Computed values

crystal; system; method; remark; result
gaseous SiH2(NEtMe); name: (ethylmethylamido)dihydridosilicon; binary-encounter-Bethe (BEB) theory on G0W0 levels//ωB97X-D3(BJ); not checked against measurements; "rate coefficient for ionization by electron impact (Maxwell–Boltzmann distribution, k_BT_e = 2 eV) 7.1e-16 m³/s; rate coefficient for ionization by electron impact (Maxwell–Boltzmann distribution, k_BT_e = 3 eV) 4.3e-15 m³/s; rate coefficient for ionization by electron impact (Maxwell–Boltzmann distribution, k_BT_e = 5 eV) 2.4e-14 m³/s; rate coefficient for ionization by electron impact (Maxwell–Boltzmann distribution, k_BT_e = 10 eV) 1.2e-13 m³/s"
(-111) facet of monoclinic HfO2 hydroxylated to 2.3 terminal and 2.3 bridging OH sites per nm²; band of the Si-O stretch of O bonded to Hf and Si (one mode per cell) at the reacting site after the step O-H* + SiCl4 → O-SiCl3* + HCl, 1.3 nm² cell; DFT-PBEsol; the product may have lower forms; mean bond distance of the stretching bonds 1.643 angstrom
bare NiAl(110); ordered monolayer of the carboxylic acid C5H10O2 (R-COOH → RCOO* + ½ H2, R = butyl); optB88-vdW on rev-vdW-DF2 geometries; "not checked against measurements; a small difference, which magnifies errors"; ΔE_rxn per additional molecule for a coverage change from 3.46 to 4.33 nm⁻² (exothermic if negative) -2.2 eV
interfacial N at coincident Cu(111)/w-AlN(0001) (Al-terminated); one solute atom per 0.72 nm², matched at 13:9 surface cells, rotated by 13.9°, AlN strained by -2.2% and -2.2%; DFT-r2SCAN; "not checked against measurements; an idealized interface, with no sites tried inside the AlN; the conductor would break within itself first"; E_seg,FS (interstitial site in bulk Cu, solute on the Cu fracture surface, negative if favourable) -0.66 eV